Computed values

compound; space group; functional; result
PuPaMgO6; P-31c; r2SCAN+U; "⟨V_Bader⟩(Mg) 4.7 Å3; ⟨V_Bader⟩(Pa) 15.9 Å3; ⟨V_Bader⟩(Pu) 14.6 Å3; ⟨V_Bader⟩(O) 14.2 Å3"
BaCs2I4; C2/m; r2SCAN+rVV10; "⟨V_Bader⟩(Cs) 41.5 Å3; ⟨V_Bader⟩(Ba) 29.3 Å3; ⟨V_Bader⟩(I) 59.1 Å3"
ZnRh2Fe; P4/mmm; DFT-r2SCAN; "⟨V_Bader⟩(Fe) 10.0 Å3; ⟨V_Bader⟩(Rh) 16.3 Å3; ⟨V_Bader⟩(Zn) 10.7 Å3"
ordered Ta0.5Nb2.5Ru2; C2/m; DFT-r2SCAN; "⟨V_Bader⟩(Ta) 14.6 Å3; ⟨V_Bader⟩(Nb) 14.2 Å3; ⟨V_Bader⟩(Ru) 18.8 Å3"
TlPaTeO6; P-31c; DFT-r2SCAN; "⟨V_Bader⟩(Tl) 32.1 Å3; ⟨V_Bader⟩(Pa) 17.0 Å3; ⟨V_Bader⟩(Te) 8.7 Å3; ⟨V_Bader⟩(O) 17.2 Å3"
Pd2SrSiAs; I4mm; DFT-r2SCAN; "⟨V_Bader⟩(Sr) 17.4 Å3; ⟨V_Bader⟩(Pd) 19.8 Å3; ⟨V_Bader⟩(Si) 15.4 Å3; ⟨V_Bader⟩(As) 22.5 Å3"
GaPtV2; P4/mmm; DFT-r2SCAN; "⟨V_Bader⟩(V) 11.0 Å3; ⟨V_Bader⟩(Pt) 21.4 Å3; ⟨V_Bader⟩(Ga) 13.9 Å3"
Cu4PtNb; F-43m; DFT-r2SCAN; "⟨V_Bader⟩(Nb) 13.4 Å3; ⟨V_Bader⟩(Pt) 19.4 Å3; ⟨V_Bader⟩(Cu) 11.1 Å3"
TaCsB2O6; Pmn21; DFT-r2SCAN; "⟨V_Bader⟩(Cs) 34.3 Å3; ⟨V_Bader⟩(Ta) 9.0 Å3; ⟨V_Bader⟩(B) 1.8 Å3; ⟨V_Bader⟩(O) 16.6 Å3"
In2Ag13; P-1; DFT-r2SCAN; "⟨V_Bader⟩(Ag) 17.8 Å3; ⟨V_Bader⟩(In) 18.4 Å3"
Ce2P3N7; C2/c; DFT-r2SCAN; "⟨V_Bader⟩(Ce) 18.3 Å3; ⟨V_Bader⟩(P) 3.5 Å3; ⟨V_Bader⟩(N) 14.2 Å3"
Tl2AgNbS4; Fddd; r2SCAN+rVV10; "⟨V_Bader⟩(Tl) 30.8 Å3; ⟨V_Bader⟩(Ag) 21.0 Å3; ⟨V_Bader⟩(Nb) 13.4 Å3; ⟨V_Bader⟩(S) 29.1 Å3"
CsTi3Bi5; P6/mmm; r2SCAN+rVV10; "⟨V_Bader⟩(Cs) 38.5 Å3; ⟨V_Bader⟩(Ti) 12.8 Å3; ⟨V_Bader⟩(Bi) 39.0 Å3"
ordered Ba0.75Sr0.25Ag; Pmm2; DFT-r2SCAN; "⟨V_Bader⟩(Ba) 33.6 Å3; ⟨V_Bader⟩(Sr) 25.0 Å3; ⟨V_Bader⟩(Ag) 39.1 Å3"
Ru2MnGe; P4/mmm; DFT-r2SCAN; "⟨V_Bader⟩(Ru) 15.7 Å3; ⟨V_Bader⟩(Mn) 9.7 Å3; ⟨V_Bader⟩(Ge) 12.2 Å3"
C18H20CuN6O8; P-1; r2SCAN+rVV10; "⟨V_Bader⟩(Cu) 9.4 Å3; ⟨V_Bader⟩(C) 9.0 Å3; ⟨V_Bader⟩(O) 17.0 Å3; ⟨V_Bader⟩(N) 12.5 Å3; ⟨V_Bader⟩(H) 4.0 Å3"
EuKP4O12; P21; DFT-r2SCAN; "⟨V_Bader⟩(K) 19.9 Å3; ⟨V_Bader⟩(Eu) 14.7 Å3; ⟨V_Bader⟩(P) 2.9 Å3; ⟨V_Bader⟩(O) 16.3 Å3"
DyLa2Cs3Te6; C2/m; r2SCAN+rVV10; "⟨V_Bader⟩(Cs) 40.8 Å3; ⟨V_Bader⟩(La) 23.9 Å3; ⟨V_Bader⟩(Dy) 18.4 Å3; ⟨V_Bader⟩(Te) 51.3 Å3"
Nb4Mo3Ir; Pmmm; DFT-r2SCAN; "⟨V_Bader⟩(Nb) 14.3 Å3; ⟨V_Bader⟩(Mo) 17.9 Å3; ⟨V_Bader⟩(Ir) 21.4 Å3"
GaHgNaBr4; C2/m; r2SCAN+rVV10; "⟨V_Bader⟩(Na) 10.3 Å3; ⟨V_Bader⟩(Hg) 39.8 Å3; ⟨V_Bader⟩(Ga) 12.5 Å3; ⟨V_Bader⟩(Br) 40.0 Å3"
CrCoCsF6; C2/m; r2SCAN+U; "⟨V_Bader⟩(Cs) 37.6 Å3; ⟨V_Bader⟩(Co) 9.1 Å3; ⟨V_Bader⟩(Cr) 7.4 Å3; ⟨V_Bader⟩(F) 14.3 Å3"
Cd2RhLi; Fm-3m; DFT-r2SCAN; "⟨V_Bader⟩(Li) 3.5 Å3; ⟨V_Bader⟩(Rh) 21.7 Å3; ⟨V_Bader⟩(Cd) 20.5 Å3"
Rh2YLa2; P4/mbm; DFT-r2SCAN; "⟨V_Bader⟩(La) 23.2 Å3; ⟨V_Bader⟩(Y) 22.2 Å3; ⟨V_Bader⟩(Rh) 28.6 Å3"
CO2; Pa-3; r2SCAN+rVV10; "⟨V_Bader⟩(C) 4.1 Å3; ⟨V_Bader⟩(O) 18.0 Å3"